Computed values

According to DFT (r2SCAN), PbCd2SeTe2 (space group Cm) has an E_form of -0.5 eV atom⁻¹. At the rev-vdW-DF2 level, Ti4CuRh3 (space group P4/mmm, No. 123) shows an E_form of -0.6 eV atom⁻¹.